Calculations on PdGaTeO6 [C2/c] with r2SCAN yield an average on-site harmonic force constant for palladium of 306 N/m, an average on-site harmonic force constant for gallium of 284 N/m, an average on-site harmonic force constant for tellurium of 675 N/m and an average on-site harmonic force constant for oxygen of 237 N/m.
Calculations on HoNiC2 [Amm2] with r2SCAN yield an upper limit of the phonon spectrum of 1362 cm⁻¹, an arithmetic mean of the phonon frequencies of 390 cm⁻¹, a Debye temperature θD from the average phonon frequency of 749 K, a largest frequency gap in the phonon band structure of 642 cm⁻¹, a zero-point energy of 72.6 meV per atom and a constant-volume specific heat capacity at 298 K of 0.302 J/g·K.
Calculations on monoclinic gallium tin sulfide Ga₄SnS₇ [#7] with r2SCAN yield an elastic tensor component C11 of 86.2 GPa, an elastic tensor component C12 of 18.1 GPa, an elastic tensor component C13 of 11.5 GPa, an elastic tensor component C22 of 64.5 GPa, an elastic tensor component C23 of 15.2 GPa and an elastic tensor component C33 of 71.9 GPa.
With r2SCAN, we obtain for orthorhombic lanthanum gallate [#74] a highest infrared-active longitudinal optical mode frequency of 669 cm⁻¹.
With r2SCAN, we obtain for suolunite (Ca2Si2O5(OH)2·H2O) [Fdd2] an upper limit of the phonon spectrum of 3276 cm⁻¹, a maximum longitudinal phonon frequency at the Gamma point of 3276 cm⁻¹, an arithmetic mean of the phonon frequencies of 747 cm⁻¹, a Debye temperature θD from the average phonon frequency of 1433 K, a largest frequency gap in the phonon band structure of 1057 cm⁻¹ and a zero-point energy of 138.9 meV per atom.
With r2SCAN, we obtain for monoclinic barium yttrium bismuth oxide Ba₂YBiO₆ [#12] an average on-site harmonic force constant for barium of 86 N/m, an average on-site harmonic force constant for yttrium of 251 N/m, an average on-site harmonic force constant for bismuth of 490 N/m and an average on-site harmonic force constant for oxygen of 145 N/m.
Calculations on hole carriers in orthorhombic magnesium zinc fluoride Mg₂ZnF₆ [#58] with r2SCAN + spin-orbit coupling (remark: The holes are so heavy that they may hop rather than move in bands, which the calculation assumes) yield an absolute Seebeck coefficient S(T = 600 K) at doping level N = 1e+18 cm⁻³ of 839 μV/K, an absolute Seebeck coefficient S(T = 600 K) at doping level N = 1e+19 cm⁻³ of 640 μV/K, an absolute Seebeck coefficient S(T = 600 K) at doping level N = 1e+20 cm⁻³ of 442 μV/K and an absolute Seebeck coefficient S(T = 600 K) at doping level N = 1e+21 cm⁻³ of 241 μV/K.
Calculations on hole carriers in orthorhombic Sn₂IF₃ [#63] with HSE06 + spin-orbit coupling yield an absolute Seebeck coefficient S(T = 900 K) at doping level N = 1e+18 cm⁻³ of 687 μV/K, an absolute Seebeck coefficient S(T = 900 K) at doping level N = 1e+19 cm⁻³ of 490 μV/K, an absolute Seebeck coefficient S(T = 900 K) at doping level N = 1e+20 cm⁻³ of 303 μV/K and an absolute Seebeck coefficient S(T = 900 K) at doping level N = 1e+21 cm⁻³ of 162 μV/K.
Calculations on scheelite LLF (T = 300 K) with r2SCAN yield a κL,a of 5.0 W/(m K), a κ_lat (b axis) of 5.0 W/(m K) and a lattice thermal conductivity along the c axis of 6.0 W/(m K). When it is measured, the thermal conductivity is 5 W/(m K) (in the basal plane, 300 K) and the thermal conductivity is 6.3 W/(m K) (single crystal, along c, 298 K, laser flash).
With r2SCAN+rVV10, we obtain for monoclinic barium zinc phosphide Ba₃Zn₂P₄ [#12] (T = 300 K) a frequency below which phonons contribute 50% of κL of 42 cm⁻¹ and a frequency below which phonons contribute 90% of κL of 100 cm⁻¹.
With r2SCAN and r2SCAN+rVV10, we obtain for tetragonal cesium zinc bromide Cs₃ZnBr₅ [#140] a static εr of 5.7.
Calculations on Ba2GeTe5 [Cm] with r2SCAN+rVV10 (remark: without LO-TO splitting) yield a maximum zone-center phonon frequency (no LO-TO splitting) of 239 cm⁻¹.
With r2SCAN+rVV10, we obtain for orthorhombic mercury beryllium telluride HgBeTe₂ [#33] (remark: without LO-TO splitting) a maximum zone-center phonon frequency (no LO-TO splitting) of 459 cm⁻¹.
Calculations on HgZnS2 [P-4m2] with r2SCAN yield a constant-volume specific heat capacity at 298 K of 0.279 J/g·K.
With r2SCAN, we obtain for KScSeS [R3m] an upper limit of the phonon spectrum of 342 cm⁻¹, a maximum longitudinal phonon frequency at the Gamma point of 342 cm⁻¹, an arithmetic mean of the phonon frequencies of 171 cm⁻¹, a Debye temperature θD from the average phonon frequency of 327 K, a largest frequency gap in the phonon band structure of 0 cm⁻¹ and a zero-point energy of 31.7 meV per atom.
With r2SCAN+rVV10, we obtain for rhombohedral thallium samarium selenide TlSmSe₂ [#166] a mean phonon frequency ⟨ω⟩ for Tl atoms of 44 cm⁻¹, a mean phonon frequency ⟨ω⟩ for Sm atoms of 105 cm⁻¹ and a mean phonon frequency ⟨ω⟩ for Se atoms of 126 cm⁻¹.